First-principles data

At the transition-state theory on RPBE//r²SCAN+rVV10 level, the reaction O-WF3(OH)2* + H2O → O-WF2(OH)3* + HF (co-reactant's ligand exchange; following O-H* + WF6 → O-WF5* + HF and then O-WF5* + H2O → O-WF4(OH)* + HF and then O-WF4(OH)* + H2O → O-WF3(OH)2* + HF; the grafted W is bonded to one O of the surface) on α-cristobalite SiO2(101) surface with 4.9 single silanol groups/nm² (simulation box cross-sectional area: 1.63 nm2) (remark: r2SCAN+rVV10 missed its lab check on barriers; a higher saddle may lie on the way) shows a log10(r/s⁻¹) per free site from the gas at 1 Torr and 100 °C of -8.1, a log10(r/s⁻¹) per free site from the gas at 1 Torr and 200 °C of -6.1, a log10(r/s⁻¹) per free site from the gas at 1 Torr and 300 °C of -4.8, a log10(r/s⁻¹) per free site from the gas at 1 Torr and 400 °C of -3.9, a log10(k/s⁻¹) from the adsorbed state at 100 °C of -3.0 and a log10(k/s⁻¹) from the adsorbed state at 200 °C of 0.2.

At the transition-state theory on RPBE//r²SCAN+rVV10 level, the reaction H2O(g) → OH* + H* (dissociative adsorption; OH goes to the Ga atom and H to the P atom) at two bonded surface atoms (bare Ga and bare P) on clean (110)-oriented GaP surface (simulation box cross-sectional area: 1.25 nm2) (remark: r2SCAN+rVV10 missed its lab check on barriers) shows a log10(r/s⁻¹) per free site from the gas at 1 Torr and 400 °C of -4.2, a log10(r/s⁻¹) per free site from the gas at 1 Torr and 550 °C of -2.9, a log10(r/s⁻¹) per free site from the gas at 1 Torr and 700 °C of -2.0, a log10(k/s⁻¹) from the adsorbed state at 400 °C of 3.2, a log10(k/s⁻¹) from the adsorbed state at 550 °C of 5.0 and a log10(k/s⁻¹) from the adsorbed state at 700 °C of 6.3.

At the transition-state theory on HSE06-D3(BJ)//r²SCAN+rVV10 with a ωB97M-V cluster correction level, the etch step (*Si)SiF3 + HCl(g) → *SiH + SiClF3(g) (HCl breaking the last Si-Si back bond; once the site has reacted with 2 HF) on Si(110), with one H on each top Si atom (1.25 nm² cell) (remark: r2SCAN+rVV10 missed its lab check on barriers; a lower path may exist) shows a log10(r/s⁻¹) for barrier crossing per vacant site from the gas at 1 Torr and 25 °C of -44.2, a log10(r/s⁻¹) for barrier crossing per vacant site from the gas at 1 Torr and 250 °C of -24.1, a log10(r/s⁻¹) for barrier crossing per vacant site from the gas at 1 Torr and 600 °C of -13.3, a log10(k/s⁻¹) for barrier crossing from the adsorbed state at 25 °C of -38.0 and a log10(k/s⁻¹) for barrier crossing from the adsorbed state at 250 °C of -17.0.

At the transition-state theory on RPBE//r²SCAN+rVV10 level, the etch step CCl4(g) → CCl3 (on 1 Sr) + Cl (on 2 Sr), where the CCl3 is held only through its Cl, with no bond from its C to the surface (CCl4 breaking its C-Cl bond) on SrTiO3(001) (tetragonal phase, SrO termination, no adsorbates) (periodic surface cell, 1.21 nm² in area) (remark: not checked against measurements; a structure isn't fully relaxed; the path was followed in a higher electronic state) shows a log10(rate/s⁻¹) per free site, from the gas at 1 Torr and 25 °C of -15.8, a log10(rate/s⁻¹) per free site, from the gas at 1 Torr and 250 °C of -7.9 and a log10(rate/s⁻¹) per free site, from the gas at 1 Torr and 600 °C of -3.6.

At the transition-state theory on rev-vdW-DF2//r²SCAN+rVV10 level, the ligand transfer F* + SiCl4 → Cl* + SiFCl3, which hands Cl to a top Zr atom (originally bonded to 6 F; already with 1 Cl in place of as many F) on β-ZrF4(100) (1.54 nm² cell) (remark: r2SCAN+rVV10 missed its lab check on barriers) shows a log10(rate/s⁻¹) per free site, from the gas at 1 Torr and 150 °C of -7.1, a log10(rate/s⁻¹) per free site, from the gas at 1 Torr and 250 °C of -5.7, a log10(rate/s⁻¹) per free site, from the gas at 1 Torr and 350 °C of -4.7, a log10(k/s⁻¹) from the adsorbed state at 150 °C of 0.8, a log10(k/s⁻¹) from the adsorbed state at 250 °C of 2.8 and a log10(k/s⁻¹) from the adsorbed state at 350 °C of 4.2.

At the transition-state theory on HSE06-D3(BJ)//r²SCAN+rVV10 level, the etch step (*Ge)2GeF2 + H2O(g) → (*Ge)GeF2(OH) + *GeH (H2O breaking the Ge-Ge back bond; once the site has reacted with 1 F2) on F-terminated Ge(100)-(2×1) (one F per dimer atom) (simulation box with 1.28 nm² in-plane area) (remark: r2SCAN+rVV10 missed its lab check on barriers) shows a log10(r/s⁻¹) for barrier crossing per vacant site from the gas at 1 Torr and 25 °C of -12.3, a log10(r/s⁻¹) for barrier crossing per vacant site from the gas at 1 Torr and 250 °C of -6.2, a log10(r/s⁻¹) for barrier crossing per vacant site from the gas at 1 Torr and 600 °C of -2.8, a log10(k/s⁻¹) for barrier crossing from the adsorbed state at 25 °C of -11.8, a log10(k/s⁻¹) for barrier crossing from the adsorbed state at 250 °C of -1.4 and a log10(k/s⁻¹) for barrier crossing from the adsorbed state at 600 °C of 4.1.

According to transition-state theory on RPBE//r²SCAN+rVV10, the reaction C3H8(g) → CH(CH3)2* + H* (dissociative adsorption; CH(CH3)2 goes to the In adatom and H to the N rest atom) at an adatom and the nearest rest atom (bare In and bare N) on clean InN(000-1)-(2×2) surface with In adatoms (slab model with a 1.30 nm² lateral cell) (remark: r2SCAN+rVV10 missed its lab check on barriers; a spin crossing wasn't calculated) has a log10(rate/s⁻¹) per free site from the gas at 1 Torr, 400 °C of -2.9, a log10(rate/s⁻¹) per free site from the gas at 1 Torr, 550 °C of -1.8 and a log10(rate/s⁻¹) per free site from the gas at 1 Torr, 700 °C of -1.0.

At the transition-state theory on r²SCAN+rVV10 level, the etch step *GaF + HCl(g) → *GaF-Cl + H (on 1 N) (HCl splitting its H-Cl bond) on GaN(10-10) with all outermost Ga and N atoms singly capped by F and H respectively (simulation box with 0.99 nm² in-plane area) (remark: not checked against measurements) shows a log10(r/s⁻¹) for barrier crossing per vacant site from the gas at 1 Torr and 25 °C of -30.6, a log10(r/s⁻¹) for barrier crossing per vacant site from the gas at 1 Torr and 250 °C of -16.5, a log10(r/s⁻¹) for barrier crossing per vacant site from the gas at 1 Torr and 600 °C of -8.8, a log10(k/s⁻¹) for barrier crossing from the adsorbed state at 25 °C of -29.1, a log10(k/s⁻¹) for barrier crossing from the adsorbed state at 250 °C of -11.7 and a log10(k/s⁻¹) for barrier crossing from the adsorbed state at 600 °C of -2.5.

According to transition-state theory on rev-vdW-DF2//r²SCAN+rVV10, the etch step (*N)3SiF + HF(g) → (*N)2SiF2 + *NH (HF breaking the Si-N back bond) on β-Si3N4(10-10) with 4.5 × 10¹⁴ NH2/cm² and 4.5 × 10¹⁴ NH/cm² (simulation box with 1.32 nm² in-plane area) (remark: r2SCAN+rVV10 missed its lab check on barriers; a higher saddle may lie on the way) has a log10(r/s⁻¹) for barrier crossing per vacant site from the gas at 1 Torr and 250 °C of -5.8, a log10(r/s⁻¹) for barrier crossing per vacant site from the gas at 1 Torr and 600 °C of -2.4, a log10(k/s⁻¹) for barrier crossing from the adsorbed state at 25 °C of -17.2, a log10(k/s⁻¹) for barrier crossing from the adsorbed state at 250 °C of -4.5 and a log10(k/s⁻¹) for barrier crossing from the adsorbed state at 600 °C of 2.3.

At the transition-state theory on rev-vdW-DF2//r²SCAN+rVV10 level, the reaction N-H* + AlMe3 → N-AlMe2* + CH4 (first ligand exchange) on aminated monoclinic HfO2(001), with 3.8 bridging NH2 and 3.8 bridging OH per nm² (simulation box cross-sectional area: 1.06 nm2) (remark: r2SCAN+rVV10 missed its lab check on barriers) shows a log10(r/s⁻¹) per free site from the gas at 1 Torr and 300 °C of 3.0, a log10(r/s⁻¹) per free site from the gas at 1 Torr and 400 °C of 2.5, a log10(k/s⁻¹) from the adsorbed state at 100 °C of 1.0, a log10(k/s⁻¹) from the adsorbed state at 200 °C of 3.5, a log10(k/s⁻¹) from the adsorbed state at 300 °C of 5.2 and a log10(k/s⁻¹) from the adsorbed state at 400 °C of 6.3.

According to transition-state theory on HSE06-D3(BJ)//r²SCAN+rVV10, the reaction O-Y(C5H5)2* + H2O → O-Y(C5H5)(OH)* + CpH (co-reactant's ligand exchange; following O-H* + YCp3 → O-Y(C5H5)2* + CpH; the grafted Y is bonded to one O and one OH of the surface) on hydroxylated bixbyite Y2O3(111), with 3.1 bridging OH per nm² (1.94 nm² cell) (remark: r2SCAN+rVV10 missed its lab check on barriers; the barrier may be largely the molecule's release from another site; the products lie above the transition state) has a log10(rate/s⁻¹) per free site from the gas at 1 Torr, 300 °C of 1.7, a log10(rate/s⁻¹) per free site from the gas at 1 Torr, 400 °C of 1.9, a log10(k/s⁻¹) from the adsorbed state at 100 °C of -1.9, a log10(k/s⁻¹) from the adsorbed state at 200 °C of 1.2, a log10(k/s⁻¹) from the adsorbed state at 300 °C of 3.3 and a log10(k/s⁻¹) from the adsorbed state at 400 °C of 4.7.

At the transition-state theory on HSE06-D3(BJ)//r²SCAN+rVV10 level, the reaction SiH2Cl2(g) → SiHCl2* + H* (dissociative adsorption) at the two atoms of one dimer (bare Si and bare Si) on otherwise H-covered 2×1 surface of 3C-SiC(001) (slab model with a 1.52 nm² lateral cell) (remark: r2SCAN+rVV10 missed its lab check on barriers; a barrierless path may exist) shows a log10(rate/s⁻¹) per free site from the gas at 1 Torr, 1100 °C of 3.4, a log10(rate/s⁻¹) per free site from the gas at 1 Torr, 1350 °C of 3.2, a log10(rate/s⁻¹) per free site from the gas at 1 Torr, 1600 °C of 3.0, a log10(k/s⁻¹) from the adsorbed state at 1100 °C of 11.9, a log10(k/s⁻¹) from the adsorbed state at 1350 °C of 12.0 and a log10(k/s⁻¹) from the adsorbed state at 1600 °C of 12.0.

At the transition-state theory on HSE06-D3(BJ)//r²SCAN+rVV10 level, the etch step F2(g) → F (on a further Ge and a further Si) + F (on the site's own Si), with the surface's Ge-Si parted (the first reaction of F2 near the Si-Ge dimer bond of (*Ge)2(*GeF)SiF) on Si0.5Ge0.5(100)-(2×1) with its dimer atoms each bearing one F (near the site: one Ge atom starts bonded to F at 1.74, Si at 2.40, Si at 2.41, Si at 2.46 Å, 1.22 nm² cell) (remark: r2SCAN+rVV10 missed its lab check on barriers; another bond may react more easily; one random arrangement of the alloy; the saddle may be that of another motion) shows a log10(rate/s⁻¹) per free site, from the gas at 1 Torr and 25 °C of 3.2, a log10(rate/s⁻¹) per free site, from the gas at 1 Torr and 250 °C of 3.4 and a log10(rate/s⁻¹) per free site, from the gas at 1 Torr and 600 °C of 3.6.

According to transition-state theory on rev-vdW-DF2//r²SCAN+rVV10, the ligand transfer F* + TiCl4 → Cl* + TiFCl3, which hands Cl to a top Ca atom (originally bonded to 7 F) on (111) facet of CaF2 (periodic surface cell, 1.52 nm² in area) (remark: r2SCAN+rVV10 missed its lab check on barriers; a higher saddle may lie on the way) has a log10(rate/s⁻¹) per free site, from the gas at 1 Torr and 150 °C of -0.2, a log10(rate/s⁻¹) per free site, from the gas at 1 Torr and 250 °C of -0.2, a log10(rate/s⁻¹) per free site, from the gas at 1 Torr and 350 °C of -0.2, a log10(k/s⁻¹) from the adsorbed state at 150 °C of 2.7, a log10(k/s⁻¹) from the adsorbed state at 250 °C of 4.4 and a log10(k/s⁻¹) from the adsorbed state at 350 °C of 5.5.

According to transition-state theory on RPBE//r²SCAN+rVV10, the etch step HCl(g) → Cl (on 1 Al) + H (on 1 O), with the surface's O-Al and O-Al parted (HCl splitting its H-Cl bond, starting over Al and O) on amorphous Al2O3 with 7.2 F per nm² (1.11 nm² cell) (remark: not checked against measurements; a lower path may exist; a surface atom is also pulled from its site; one patch of a glass that a learned potential made; the surface is metastable, as it has a lower form) has a log10(r/s⁻¹) for barrier crossing per vacant site from the gas at 1 Torr and 250 °C of 0.7, a log10(r/s⁻¹) for barrier crossing per vacant site from the gas at 1 Torr and 600 °C of 1.5, a log10(k/s⁻¹) for barrier crossing from the adsorbed state at 25 °C of 5.6 and a log10(k/s⁻¹) for barrier crossing from the adsorbed state at 250 °C of 8.8.

At the transition-state theory on r²SCAN+rVV10 level, the etch step CCl4(g) → CCl3 (near the surface, with no covalent bond to it) + Cl (on 1 Zn), where the CCl3 is held as a cation (CCl4 breaking its C-Cl bond) on bare ZnS(110) of the F4̄3m zinc-blende polymorph (periodic surface cell, 1.22 nm² in area) (remark: not checked against measurements; the saddle may be that of another motion) shows a log10(rate/s⁻¹) per free site, from the gas at 1 Torr and 25 °C of -6.8, a log10(rate/s⁻¹) per free site, from the gas at 1 Torr and 250 °C of -2.8, a log10(rate/s⁻¹) per free site, from the gas at 1 Torr and 600 °C of -0.5, a log10(k/s⁻¹) from the adsorbed state at 25 °C of -3.6, a log10(k/s⁻¹) from the adsorbed state at 250 °C of 3.6 and a log10(k/s⁻¹) from the adsorbed state at 600 °C of 7.5.

According to transition-state theory on ωB97M-V//r²SCAN+rVV10 with a CCSD(T) cluster correction, the reaction Ga(CH3)3(g) + H* → Ga(CH3)2* + CH4(g) (exchange with a surface group; the two bonds swap partners) at a surface Sn atom next to Ge on H-covered Ge(001)-2×1 (slab model with a 2.56 nm² lateral cell) (remark: not checked against measurements) has a log10(rate/s⁻¹) per free site from the gas at 1 Torr, 300 °C of -4.1, a log10(rate/s⁻¹) per free site from the gas at 1 Torr, 400 °C of -3.4, a log10(rate/s⁻¹) per free site from the gas at 1 Torr, 500 °C of -2.9, a log10(k/s⁻¹) from the adsorbed state at 300 °C of 3.5, a log10(k/s⁻¹) from the adsorbed state at 400 °C of 4.8 and a log10(k/s⁻¹) from the adsorbed state at 500 °C of 5.8.

According to transition-state theory on rev-vdW-DF2//r²SCAN+rVV10, the etch step HF(g) → F (on 1 Ru) + H (on 3 Ru) (HF breaking its H-F bond) on bare Ru(10-10) surface (periodic surface cell, 0.92 nm² in area) (remark: not checked against measurements; its electronic state is in doubt; r2SCAN+rVV10's magnetism here may be an artefact) has a log10(rate/s⁻¹) per free site, from the gas at 1 Torr and 600 °C of 4.5, a log10(k/s⁻¹) from the adsorbed state at 25 °C of 10.5, a log10(k/s⁻¹) from the adsorbed state at 250 °C of 11.2 and a log10(k/s⁻¹) from the adsorbed state at 600 °C of 11.6.

At the transition-state theory on HSE06-D3(BJ)//r²SCAN+rVV10 level, the reaction O-H* + SiH2Cl2 → O-SiH2Cl* + HCl (first ligand exchange) on hydroxylated β-Ga2O3(010), with 5.8 terminal OH and 5.8 bridging OH per nm² (simulation box cross-sectional area: 1.37 nm2) (remark: r2SCAN+rVV10 missed its lab check on barriers; a higher saddle may lie on the way; a lower path may exist; other bonds change too) shows a log10(r/s⁻¹) per free site from the gas at 1 Torr and 100 °C of 2.9, a log10(r/s⁻¹) per free site from the gas at 1 Torr and 200 °C of 2.5, a log10(r/s⁻¹) per free site from the gas at 1 Torr and 300 °C of 2.2 and a log10(r/s⁻¹) per free site from the gas at 1 Torr and 400 °C of 2.0.

According to transition-state theory on HSE06-D3(BJ)//r²SCAN+rVV10, the ligand transfer F* + SiFCl3 → Cl* + SiF2Cl2, which hands Cl to a top La atom (originally bonded to 9 F) on (0001) facet of LaF3 (periodic surface cell, 1.33 nm² in area) (remark: r2SCAN+rVV10 missed its lab check on barriers; a lower path may exist; other bonds change too) has a log10(rate/s⁻¹) per free site, from the gas at 1 Torr and 250 °C of 4.4, a log10(rate/s⁻¹) per free site, from the gas at 1 Torr and 350 °C of 3.8, a log10(k/s⁻¹) from the adsorbed state at 150 °C of 8.3, a log10(k/s⁻¹) from the adsorbed state at 250 °C of 9.1 and a log10(k/s⁻¹) from the adsorbed state at 350 °C of 9.7.

At the transition-state theory on HSE06-D3(BJ)//r²SCAN+rVV10 level, the reaction Zn(C2H5)2(g) + H* → ZnC2H5* + C2H6(g) (exchange with a surface group; the molecule's C atom bonds to the surface group's H atom, and the rest of the molecule stays on the surface) at a surface P atom on hydrogen-terminated (001) surface of In0.5Ga0.5P with 2×2 periodicity (each dimer capped by a single H, 1.28 nm² supercell) (remark: not checked against measurements; one random arrangement of the alloy) shows a log10(r/s⁻¹) per free site from the gas at 1 Torr and 400 °C of 2.2, a log10(r/s⁻¹) per free site from the gas at 1 Torr and 550 °C of 2.1, a log10(r/s⁻¹) per free site from the gas at 1 Torr and 700 °C of 2.1, a log10(k/s⁻¹) from the adsorbed state at 400 °C of 7.4, a log10(k/s⁻¹) from the adsorbed state at 550 °C of 8.3 and a log10(k/s⁻¹) from the adsorbed state at 700 °C of 9.0.

At the transition-state theory on ωB97M-V//r²SCAN+rVV10 with a CCSD(T) cluster correction level, the reaction C-H* + ZnEt2 → C-ZnEt* + C2H6 (ligand exchange on a hydrogen-ended surface) on diamond(111), with one H on each top C atom (0.88 nm² cell) (remark: not checked against measurements) shows a log10(rate/s⁻¹) per free site from the gas at 1 Torr, 100 °C of -29.1, a log10(rate/s⁻¹) per free site from the gas at 1 Torr, 200 °C of -22.8, a log10(rate/s⁻¹) per free site from the gas at 1 Torr, 300 °C of -18.6, a log10(rate/s⁻¹) per free site from the gas at 1 Torr, 400 °C of -15.7, a log10(k/s⁻¹) from the adsorbed state at 100 °C of -24.3 and a log10(k/s⁻¹) from the adsorbed state at 200 °C of -16.5.

According to transition-state theory on RPBE//r²SCAN+rVV10, the ligand transfer F* + TiCl4 → Cl* + TiFCl3, which hands Cl to a top Y atom (originally bonded to 8 F) on (010) facet of YF3 (periodic surface cell, 1.66 nm² in area) (remark: r2SCAN+rVV10 missed its lab check on barriers; a higher saddle may lie on the way; a lower path may exist; the saddle may be that of another motion; this method's largest rise lies between other states) has a log10(rate/s⁻¹) per free site, from the gas at 1 Torr and 150 °C of -8.3, a log10(rate/s⁻¹) per free site, from the gas at 1 Torr and 250 °C of -6.6 and a log10(rate/s⁻¹) per free site, from the gas at 1 Torr and 350 °C of -5.4.

At the transition-state theory on r²SCAN+rVV10 level, the reaction OH* + HCOOH → O2CH* + H2O (surface group's replacement) on hydroxylated rutile SnO2(110) with 4.7 terminal OH and 4.7 μ-OH per nm² (slab model with a 1.29 nm² lateral cell) (remark: not checked against measurements; sensitive to the slab's thickness) shows a log10(rate/s⁻¹) per free site from the gas at 1 Torr, 100 °C of -3.1, a log10(rate/s⁻¹) per free site from the gas at 1 Torr, 200 °C of -2.4, a log10(rate/s⁻¹) per free site from the gas at 1 Torr, 300 °C of -1.9, a log10(rate/s⁻¹) per free site from the gas at 1 Torr, 400 °C of -1.5, a log10(k/s⁻¹) from the adsorbed state at 100 °C of -1.5 and a log10(k/s⁻¹) from the adsorbed state at 200 °C of 1.4.

At the transition-state theory on HSE06-D3(BJ)//r²SCAN+rVV10 level, the reaction AsH3(g) → AsH2* + H* (dissociative adsorption; AsH2 goes to the Ga atom and H to the As atom) at two bonded surface atoms (bare Ga and bare As) on clean GaAs(111)A-2×2 (1.66 nm² cell) (remark: r2SCAN+rVV10 missed its lab check on barriers) shows a log10(rate/s⁻¹) per free site from the gas at 1 Torr, 400 °C of -1.7, a log10(rate/s⁻¹) per free site from the gas at 1 Torr, 550 °C of -0.8, a log10(rate/s⁻¹) per free site from the gas at 1 Torr, 700 °C of -0.2, a log10(k/s⁻¹) from the adsorbed state at 400 °C of 4.5, a log10(k/s⁻¹) from the adsorbed state at 550 °C of 5.9 and a log10(k/s⁻¹) from the adsorbed state at 700 °C of 6.8.

According to transition-state theory on r²SCAN+rVV10, the ligand transfer F* + MoO2Cl2 → Cl* + MoO2FCl, which hands Cl to a top Zn atom (originally bonded to 4 F and 1 O) on fluorinated wurtzite ZnO(10-10) with 11.9 F/nm² (periodic surface cell, 1.34 nm² in area) (remark: this method missed its lab check on barriers; a lower path may exist; other bonds change too; the surface is metastable, as it has a lower form) has a log10(rate/s⁻¹) per free site, from the gas at 1 Torr and 350 °C of 4.0, a log10(k/s⁻¹) from the adsorbed state at 150 °C of 8.2, a log10(k/s⁻¹) from the adsorbed state at 250 °C of 9.1 and a log10(k/s⁻¹) from the adsorbed state at 350 °C of 9.8.

According to transition-state theory on rev-vdW-DF2//r²SCAN+rVV10, the reaction C3H8(g) → CH(CH3)2* + H* (dissociative adsorption; CH(CH3)2 goes to the Al atom and H to the N atom) at two top atoms that face each other across a trough (bare Al and bare N) on clean (10-10)-oriented AlN surface (simulation box cross-sectional area: 1.23 nm2) (remark: r2SCAN+rVV10 missed its lab check on barriers) has a log10(r/s⁻¹) per free site from the gas at 1 Torr and 1100 °C of 2.2, a log10(r/s⁻¹) per free site from the gas at 1 Torr and 1350 °C of 2.3, a log10(r/s⁻¹) per free site from the gas at 1 Torr and 1600 °C of 2.4, a log10(k/s⁻¹) from the adsorbed state at 1100 °C of 10.5, a log10(k/s⁻¹) from the adsorbed state at 1350 °C of 10.8 and a log10(k/s⁻¹) from the adsorbed state at 1600 °C of 11.0.

According to transition-state theory on RPBE//r²SCAN+rVV10, the etch step *In + *OH + HF(g) → *In-F + H2O(g) (HF turning OH into H2O; once the site has reacted with 1 HF) on bare bixbyite In2O3(111) slab (simulation box with 1.78 nm² in-plane area) (remark: not checked against measurements; the barrier may be largely the molecule's release from another site) has a log10(r/s⁻¹) for barrier crossing per vacant site from the gas at 1 Torr and 250 °C of -0.3, a log10(r/s⁻¹) for barrier crossing per vacant site from the gas at 1 Torr and 600 °C of 1.5, a log10(k/s⁻¹) for barrier crossing from the adsorbed state at 25 °C of -3.2, a log10(k/s⁻¹) for barrier crossing from the adsorbed state at 250 °C of 4.3 and a log10(k/s⁻¹) for barrier crossing from the adsorbed state at 600 °C of 8.4.